Computed values

monoclinic Sn₆AsTe₃S₂ [C2/m, No. 12] was studied in r2SCAN+rVV10, where its spectral width of the indefinite-permittivity range equals 0.00 eV and its mean imaginary part of the interband dielectric function from 800 to 2500 nm equals 21.
Within r2SCAN, orthorhombic Cu₂InVSe₄ (copper indium vanadium selenide) [Ama2, No. 40] is found to have an average volume per atom of 24.8 A^3/atom.
Within r2SCAN, tetragonal Ba₂Pd₄ZnSb₃ (barium palladium zinc antimonide) [P4̄m2, No. 115] is found to have a ρλ product along the least favorable axis of 38.8 ×10⁻¹⁶ Ω m².
Within r2SCAN, hexagonal intermetallic YMgIn [P6₃/mmc, No. 194] is found to have a shear modulus G of 44.1 GPa, a Young's modulus of 105 GPa, a transverse contraction ratio of 0.19, a density ρ of 5.02 g/cm³, an inverse volume compressibility of 56.9 GPa and a universal elastic anisotropy (AU) of 0.21.
Within r2SCAN+rVV10, monoclinic Sr₂ZnBr₆ (strontium zinc bromide) [P2₁/c, No. 14] is found to have a hole eff. mass (3° from ab-plane normal) of 1.8 mₑ, a valence-band hole effective mass at an angle of 3° to a of 6.0 mₑ and a b-axis hole effective mass of 8.2 mₑ.
Within r2SCAN+rVV10, GaTeCl [Pnnm] is found to have a mh* (DOS) of 0.72 mₑ, an effective DOS Nv (T = 300 K) of 1.5e+19 cm^-3 and a ΔE(VB1–VB2) of 0.00 eV.
Within r2SCAN+rVV10, orthorhombic TaMoTe₄ (tantalum molybdenum telluride) [Pmn2₁, No. 31] is found to have a ⟨q_Bader⟩(Ta) of 1.21 e, a ⟨q_Bader⟩(Mo) of 0.53 e and a ⟨q_Bader⟩(Te) of -0.44 e.
Within r2SCAN, orthorhombic K₂Co₂PdSe₄ (potassium cobalt palladium selenide) [Fmmm, No. 69] is found to have an electron DOS effective mass of 1.6 mₑ, an electron effective density of states (Nc) at 300 K of 5e+19 cm^-3, an energy separation to the next conduction band of the same spin of 0.58 eV, an effective mass of a hole (m*h) of 4.0 mₑ, a mh* (DOS) of 7.1 mₑ and an effective DOS Nv (T = 300 K) of 4.7e+20 cm^-3.
rhombohedral intermetallic Ti₂TaMo₂ [R3̄m, No. 166] was studied in r2SCAN, where its reflectance at 450 nm equals 53 %, its reflectance at 550 nm equals 53 %, its reflectance at 633 nm equals 55 % and its reflectance at 650 nm equals 56 %.
Within r2SCAN+rVV10, orthorhombic NTe₂O₇ [Pnma, No. 62] is found to have a ⟨q_Bader⟩(N) of 0.93 e, a ⟨q_Bader⟩(Te) of 2.51 e and a ⟨q_Bader⟩(O) of -0.85 e.
Within HSE06, triclinic V₂O₃(OH)₃ [P1̄, No. 2] is found to have a theoretical Eg^dir of 1.41 eV.
tetragonal intermetallic Mg₄ZrAu₅ [P4/mmm, No. 123] was studied in r2SCAN, where its μ0M equals 0.044 T and its electron spin polarisation at εF equals 12 %.
orthorhombic intermetallic Zr₃Co₂Sn₃ [Cmcm, No. 63] was studied in r2SCAN, where its net spin moment equals 0.00 Bohr magnetons per atom.
tetragonal AgCuIn₂Se₄ (silver copper indium selenide) [I4̄2m, No. 121] was studied in r2SCAN+rVV10, where its elastic stiffness constant C11 equals 74.3 GPa, its elastic stiffness constant C12 equals 54.8 GPa, its elastic stiffness constant C13 equals 52.5 GPa, its elastic stiffness constant C33 equals 72.0 GPa, its elastic stiffness constant C44 equals 24.7 GPa and its elastic stiffness constant C66 equals 26.1 GPa.
Sc3Pt2Sn3 [P-62m] was studied in r2SCAN, where its Fermi-level DOS projected onto Sc 3d orbitals (per eV per Sc atom) equals 0.54, its Fermi-level DOS projected onto Pt 5d orbitals (per eV per Pt atom) equals 0.18, its Fermi-level DOS projected onto Sn 5s orbitals (per eV per Sn atom) equals 0.052 and its Fermi-level DOS projected onto Sn 5p orbitals (per eV per Sn atom) equals 0.29.
Within r2SCAN, cubic intermetallic Y₄PtGa₁₂ [Im3̄m, No. 229] is found to have a density of electronic states at εF of 0.19 per eV per atom.